DFT results

[PBEsol] C2HfN2Ti3 [Pmm2], neutral nitrogen-site vacancy (site 1 of 2), 32-atom supercell: mean density of states in a window of roughly ±0.4 eV centred on E_F = 0.290 states/eV per atom
[r2SCAN] Ag3Cu3Sn2 [Pm]: mean density of states in a window of roughly ±0.4 eV centred on E_F = 0.251 states/eV per atom
[PBE] HfNb2O8Zr [P-4m2], hydrogen substituting for oxygen (site 1 of 4), 12.5% H doping: mean density of states in a window of roughly ±0.4 eV centred on E_F = 0.505 states/eV per atom
[PBEsol] AsCNb2 MAX phase, boron substituting for carbon, substitution level 1/8: mean density of states in a window of roughly ±0.4 eV centred on E_F = 0.338 states/eV per atom
[LDA] GaAlNAs [R3m], S substituting for As, 1 in 7: mean density of states in a window of roughly ±0.4 eV centred on E_F = 0.101 states/eV per atom
[LDA] MoSi4C5 [P3m1]: mean density of states in a window of roughly ±0.4 eV centred on E_F = 0.230 states/eV per atom
[PBEsol] filled skutterudite Fe4LaP12: mean density of states in a window of roughly ±0.4 eV centred on E_F = 0.292 states/eV per atom
[PBE] pyrite-type platinum diantimonide, bismuth substituting for antimony, 12.5% Bi doping: mean density of states in a window of roughly ±0.4 eV centred on E_F = 0.234 states/eV per atom
[PBE] Al2Si2Sr [P-3m1], neutral aluminum-site vacancy, 30-atom supercell: mean density of states in a window of roughly ±0.4 eV centred on E_F = 0.285 states/eV per atom
[GFN1-xTB (tight binding)] Si5C3 [Pm], Bi substituting for Si (site 4 of 5), 1 in 20: mean density of states in a window of roughly ±0.4 eV centred on E_F = 0.214 states/eV per atom
[PBEsol] CGe6Sn [P3m1]: mean density of states in a window of roughly ±0.4 eV centred on E_F = 0.083 states/eV per atom
[TPSS] Hf2YZr [Pmm2]: mean density of states in a window of roughly ±0.4 eV centred on E_F = 0.968 states/eV per atom
[PBE] C3Nb2Ta3V [P3m1], scandium substituting for niobium (site 1 of 2), substitution level 1/8: mean density of states in a window of roughly ±0.4 eV centred on E_F = 0.472 states/eV per atom
[PBE] AgAl2Cu [P2/m], germanium substituting for aluminum (next to 2 Ag, 6 Al and 4 Cu), 25% Ge-doped, at a (001) biaxial strain of +2.4% (ordered structure's axes): mean density of states in a window of roughly ±0.4 eV centred on E_F = 0.341 states/eV per atom
[PBEsol] C4Ta4TiV [C2/m], molybdenum substituting for tantalum (site 1 of 2), 25% Mo doping: mean density of states in a window of roughly ±0.4 eV centred on E_F = 0.381 states/eV per atom
[LDA] Hf2S2SeTe [Pm], neutral tellurium-site vacancy, 24-atom supercell: mean density of states in a window of roughly ±0.4 eV centred on E_F = 0.365 states/eV per atom